## SnF⁺ formation from gas-phase SnHF (e⁻ + SnHF → SnF⁺ + H + 2e⁻)
CCSD(T)//ωB97X-D3(BJ) results
remark: not checked against measurements
thermodynamic threshold energy at 0 K: 9.80 eV

## gas-phase dissociative electron attachment e⁻ + Hf(NMe2)(OEt) → Hf(NMe2) + OEt⁻
r2SCAN-D4//ωB97X-D3(BJ) results
remark: not checked against measurements
thermodynamic threshold energy at 0 K: 3.36 eV

## amorphous mixed oxide of indium, gallium and zinc in the atomic proportions 1:3:6, Ga atom (with a share of the trapped electrons; neighbours O at 1.90, 1.92 and 1.92 Å; nearest metal Zn at 2.45 Å; 1.6 Å from the defect) at an O vacancy (charge 0; the missing O was bonded to 1 Ga and 2 Zn; nearest metals Zn at 1.6 Å, Ga at 1.6 Å, Zn at 2.2 Å, Zn at 2.6 Å and Ga at 3.3 Å)
DFT-r2SCAN results
remark: such values missed their lab check; a learned potential made the glass
⁷¹Ga QCC (C_Q): -22.8 MHz
η_Q: 0.25

## CHC adsorbed on the O-precovered Al-terminated θ-CuAl₂(001) surface (13.7 O atoms/nm²), 1.46 nm² cell
rev-vdW-DF2 results
remark: the surface itself rearranges; the layer rearranges into a lower form than its reference; the layer has a lower arrangement that the search missed; may include a further rebuilding of the surface
total net Bader charge summed over the adsorbate atoms: -0.81 e
ΔWF on adsorption: -0.25 eV
highest harmonic vibrational frequency of the adsorbate: 3306 cm-1

## NH₂/H-terminated Si(100)-(2×1) (one of each per dimer, all NH₂ on the same side of the dimer row), Cl atom (bonded to Al; one of 3 alike) of intact adsorbed AlCl3, coverage 0.85 per nm²
r2SCAN ΔSCF on r2SCAN+rVV10 geometries results
remark: not checked against measurements
ΔBE(Cl 2p3/2) vs. Cl bonded to Al in AlCl₃(g): -3.05 eV
initial-state part of BE(Cl 2p3/2) − BE(2p3/2 of Al-bonded Cl in AlCl₃ gas): -1.62 eV
final-state term of ΔBE(Cl 2p3/2) vs. gas-phase AlCl₃ (reference Cl bonded to Al): -1.43 eV

## low-k organosilicate glass (SiCOH) with a 2:3 CH3:Si ratio (Si₂₇C₁₈O₄₅H₅₄ supercell), one H2 molecule, at one cell's lowest site, centred 2.87 Å from the nearest atom of the undisturbed glass, closest contact H to H 2.73 Å
PBE0-D3(BJ) on r2SCAN+rVV10 geometries results
remark: not checked against measurements; the glass is a bond-switching model
solution energy E_sol (gas-phase reference, negative = bound): -0.13 eV

## AlN(0001) with 0.75 ML NH₂ + 0.25 ML NH₃ on the surface Al atoms, reaction N-H* + MoO2(acac)2 → N-MoO2(acac)* + Hacac (MoO2(acac)2 = bis(acetylacetonato)dioxomolybdenum), 1.00 nm² cell, gas at 10 Pa
transition-state theory on optB88-vdW//r2SCAN+rVV10 results
remark: r2SCAN+rVV10 missed its lab check on sticking probabilities; a higher saddle may lie on the way; an unconfirmed saddle; an upper limit; crowded by its periodic images; from a constrained structure, not a true saddle; the polar slab has an unscreened field
Arrhenius activation energy of the surface reaction starting from the adsorbed state at 250 °C: 1.86 eV
common logarithm of the forward reaction rate coefficient (per second, from the adsorbed state) at 250 °C: -6.2

## a-Si₃N₄ with 4.3 NH₂/nm² and 4.3 NH/nm², reaction N-H* + SiMe2(nOct)(NMe2) → N-SiMe2(nOct)* + HNMe2 (SiMe2(nOct)(NMe2) = (dimethylamino)dimethyl(octyl)silane), 2.33 nm² cell, gas at 10 Pa
transition-state theory on ωB97M-V//r2SCAN+rVV10 results
remark: not checked against measurements; its edge-sharing tetrahedra may be unusually reactive; one patch of a glass that a learned potential made; the slab has a lower form
Arrhenius activation energy for desorption of the gaseous product at 250 °C: 0.50 eV
log10 of the rate coefficient for desorption of the gaseous product in s⁻¹ at 250 °C: 12.2

## antipolar Pbca-ZrO₂ with 12.5% of the host cations replaced by lanthanum and 12.5% by tantalum, stress-free, one quasi-random Zr24La4Ta4O64 cell
r2SCAN+rVV10 results
remark: not checked against measurements; the polar phase is strongly distorted
total energy difference with respect to the polar Pca2_1 polymorph: 1.5 meV per formula unit

## Al5Mo in R-3c, interstitial Al
DFT-r2SCAN results
remark: not checked against measurements
activation volume of migration in the basal plane: 0.8 Å^3
ν* (Vineyard), ⊥ c: 2.4 THz
absolute value of the imaginary vibrational frequency at the transition state for diffusion within the basal plane: 1.8 THz

## a free-standing (001) film of 6 cation layers cut from polar orthorhombic (Pca21) HfO2, polar axis c, with 1 × (O replaced by N on the positive face and H⁺ added on the negative face) per 26 Å² cell
HSE06 on r2SCAN+rVV10 geometries results
remark: not checked against measurements; sensitive to the arrangement of H
vacuum level (VL) offset of the +P face with respect to the −P face: 0.64 eV

## Sc-doped zinc-blende GaN (41.7% of cations replaced), stress-free, one quasi-random Ga28Sc20N48 cell
r2SCAN+rVV10 results
remark: the same calculation in HSE06 missed its lab check
theoretical band gap (counting any defect levels): 3.04 eV